NiTiSb (space group F$\bar{4}$3m), fixed NiMnSb cell / DFT (PBEsol) / average DOS within approximately ±0.2 eV of the Fermi level 1.035 states/eV per atom / mean carrier speed at the Fermi energy 2.559 10⁵ m/s / largest local magnetic moment (spin contribution) 0.000 Bohr magnetons / directionally averaged bare plasma frequency 3.714 eV / (ρλ)_avg over directions 10.51 10⁻¹⁶ Ω m²
B2 PdMg / DFT (PBE) / average DOS within approximately ±0.2 eV of the Fermi level 0.433 states/eV per atom
PbIrPAs (space group P3m1), +2% biaxial strain in the (0001) plane, other dimensions held / r2SCAN meta-GGA / average DOS within approximately ±0.2 eV of the Fermi level 0.398 states/eV per atom / mean carrier speed at the Fermi energy 6.473 10⁵ m/s / ΔE vs. the undeformed cell 10.41 meV per atom / mean in-plane stress (negative in compression) 3.266 GPa
Rh$_4$CoAl$_3$ (space group P3m1) / DFT (PBE) / average DOS within approximately ±0.2 eV of the Fermi level 0.663 states/eV per atom / spin polarization near the Fermi level -12.30 % / largest local magnetic moment (spin contribution) 1.222 Bohr magnetons
SbVTe$_4$, 2D sheet, in-plane uniaxial ε = -1.5%, ⊥ shortest lattice translation / DFT (PBE) / average DOS within approximately ±0.2 eV of the Fermi level 0.527 states/eV per atom / spin polarization near the Fermi level 31.00 % / largest local magnetic moment (spin contribution) 1.352 Bohr magnetons / 2D uniaxial stress σ (positive in tension) -0.735 N/m
In$_2$Al$_2$N$_3$Sb (space group P3m1), (0001) plane strained biaxially by -2% / rev-vdW-DF2 / average DOS within approximately ±0.2 eV of the Fermi level 0.138 states/eV per atom / ΔE vs. the undeformed cell 11.65 meV per atom / mean in-plane stress (negative in compression) -5.698 GPa
Cr$_2$VTe$_4$ (space group C2/m), (001) plane strained biaxially by -2% / DFT (PBEsol) / average DOS within approximately ±0.2 eV of the Fermi level 0.570 states/eV per atom / spin polarization near the Fermi level 35.42 % / largest local magnetic moment (spin contribution) 2.868 Bohr magnetons / ΔE vs. the undeformed cell 7.142 meV per atom / mean in-plane stress (negative in compression) -2.650 GPa
Au4Pb2P3Sb (space group Cm), +2% uniaxial strain along [100] / DFT (PBEsol) / average DOS within approximately ±0.2 eV of the Fermi level 0.345 states/eV per atom / ΔE vs. the undeformed cell 3.338 meV per atom / uniaxial normal stress (compression negative) 2.420 GPa